Calculated properties

Zr$_2$TaNbSi$_4$ in P2/m, -2% (100) biaxial strain; PET-OMAD-S (machine-learned potential); volume: 17.5 Å3/atom